Calculated properties

According to r2SCAN meta-GGA, O9 Y2 Zr3 (P-1, triclinic) has a formation energy of -3.82 eV/atom.
According to r2SCAN meta-GGA, Ni1 Sn1 Th1 (P6$_{3}$mc, hexagonal) has a lattice thermal conductivity along a at 300 K by the Boltzmann equation in r2SCAN of 2.41 W/(m K), a lattice thermal conductivity along b at 300 K by the Boltzmann equation in r2SCAN of 2.41 W/(m K), a lattice thermal conductivity along c at 300 K by the Boltzmann equation in r2SCAN of 2.24 W/(m K), a free path beyond which half of the heat is carried at 300 K by the Boltzmann equation in r2SCAN of 24.2 nm, a mean lattice thermal conductivity with one isotope of each element at 300 K by the Boltzmann equation in r2SCAN of 2.37 W/(m K) and a share of the heat-carrying phonons' scattering that is by four-phonon collisions at 300 K by the Boltzmann equation in r2SCAN of 6.0 %.
At the r2SCAN meta-GGA level, N3 Ta1 Zn2 (Imm2, orthorhombic) shows a shear modulus of 63 GPa and a Young's modulus of 167 GPa.
According to r2SCAN meta-GGA, CaZr2N3 (P-3m1) has a density of 5.71 g/cm³, an energy above competing phases of -7 meV/atom, a cohesive energy of 6.47 eV/atom and a states at Fermi level of 0.19 per eV per atom.
According to r2SCAN meta-GGA, Al3 Cu5 Zn3 (P3m1, trigonal) has a spin polarisation of the current, negative for the minority spin of 0.00 %, a lowest plasma frequency of any direction of 5.07 eV, a highest plasma frequency of any direction of 7.64 eV, a resistivity times mean free path of 11.9 10⁻¹⁶ Ω m², a resistivity times mean free path, along the best axis of 9.9 10⁻¹⁶ Ω m² and a resistivity times mean free path, along the worst axis of 19.6 10⁻¹⁶ Ω m².
At the r2SCAN meta-GGA level, Ag3Sb3Te2 (P4/mmm) shows a shear modulus of 15 GPa and a Young's modulus of 43 GPa.
According to r²SCAN+rVV10, the (100) surface plane of Cu2 Te2 V1 (I-42d, tetragonal) (remark: may be polar) has a surface energy of 0.59 J/m2.
According to r2SCAN meta-GGA, Hf1 Pt1 Si1 (F-43m, cubic) has a net magnetic moment of 0.00 μB/atom.
According to r2SCAN meta-GGA, Ba1 Pt3 Zn2 (P6/mmm, hexagonal) has a net magnetic moment of 0.00 μB/atom.
At the r2SCAN meta-GGA level, Ag1 In2 Na1 O4 (P6$_{3}$/mmc, hexagonal) shows a net magnetic moment of 0.00 μB/atom.
At the r2SCAN meta-GGA level, ZnWN2 (P63mc) (temperature: 300) (remark: without scattering by electrons) shows a lattice thermal conductivity in its best direction at 300 K by the Boltzmann equation in r2SCAN of 32.13 W/(m K), a mean lattice thermal conductivity with one isotope of each element at 300 K by the Boltzmann equation in r2SCAN of 26.50 W/(m K), a lattice thermal conductivity along a at 300 K by the Boltzmann equation in r2SCAN of 32.13 W/(m K), a lattice thermal conductivity along b at 300 K by the Boltzmann equation in r2SCAN of 32.13 W/(m K) and a lattice thermal conductivity along c at 300 K by the Boltzmann equation in r2SCAN of 12.10 W/(m K).
According to r2SCAN meta-GGA, stannite Cu$_{2}$ZnGeSe$_{4}$ has a shear modulus of 30 GPa and a Young's modulus of 79 GPa.
At the ensemble Monte Carlo (on r²SCAN's valleys corrected by HSE06) level, AgGa2AsS2 (P-4m2) (bands: hse06, direction: fastest, kelvin: 300, field: 100, length: 50) shows a mean velocity of electrons over their first 50 nm at 100 kV/cm of 3.46 10⁷ cm/s and an electron mobility along the field by Monte Carlo of 1400 cm²/(V s).
According to r2SCAN meta-GGA, Cd1 K6 Pb6 Tl6 (R-3, rhombohedral) has a computed band gap of 0.62 eV.
According to optB86b-vdW, Al1 Te1 Ti1 (P4/nmm, tetragonal) has a density of 5.67 g/cm³, an energy above competing phases of 135 meV/atom and a states at Fermi level of 0.60 per eV per atom.
According to Boltzmann equation in r²SCAN, Al1 Cl1 S1 (P2$_{1}$3, cubic) (temperature: 300) has a mean lattice thermal conductivity in r2SCAN at 300 K of 0.54 W/(m K), a lattice thermal conductivity in its worst direction at 300 K by the Boltzmann equation in r2SCAN of 0.54 W/(m K), a ratio of the best direction's lattice thermal conductivity to the worst's at 300 K by the Boltzmann equation in r2SCAN of 1.00, a mean width of the phonons, as a share of their frequency, at 300 K by the Boltzmann equation in r2SCAN of 2.60 % and a share of the lattice thermal conductivity that is tunnelling between modes at 300 K by the Boltzmann equation in r2SCAN of 36.00 %.
At the r²SCANh level, Ni1 O6 V2 (P2$_{1}$/c, monoclinic) shows a largest atomic moment of 1.65 μB, a magnetisation of 0.00 T and a lead of parallel spins over the best other order of -4 meV per magnetic atom.
According to r²SCAN+rVV10, Pb1 Te3 (P4/mmm, tetragonal) has a spin polarisation of the current, negative for the minority spin of 0.00 %, a root-mean-square Fermi velocity of 14.39 10⁵ m/s, a lowest plasma frequency of any direction of 7.27 eV, a resistivity times mean free path of 13.7 10⁻¹⁶ Ω m², a resistivity times mean free path, along the best axis of 13.3 10⁻¹⁶ Ω m² and a resistivity times mean free path, along the worst axis of 13.8 10⁻¹⁶ Ω m².
At the r2SCAN meta-GGA level, Fe1 Sb1 Ti1 (F-43m, cubic) shows a net magnetic moment of 0.33 μB/atom.
At the r²SCAN+rVV10 level, Na2NbN2 (R-3m) shows a formation energy of -0.77 eV/atom.
At the r²SCANh level, Cd1 O3 Ti1 (R3c, rhombohedral) shows an electronic permittivity of 5.28, a lowest optical vibration at Γ of 101 cm⁻¹ and a highest vibration at Γ, with the longitudinal shift of 810 cm⁻¹.
At the r2SCAN meta-GGA level, ordered CuSe$_{0.5}$S$_{0.5}$ (P-4m2, tetragonal) shows a density of 5.31 g/cm³, an energy above competing phases of 15 meV/atom, a cohesive energy of 3.55 eV/atom and a states at Fermi level of 0.82 per eV per atom.
At the GGA-PBEsol level, C3 Si2 Ti5 (R-3m, rhombohedral) shows a volume of 12.1 Å³/atom.
At the HSE06 hybrid DFT level, In2SiCl6 (Fm-3m) shows a computed least direct gap of 3.76 eV and a computed band gap with spin-orbit coupling of 2.93 eV.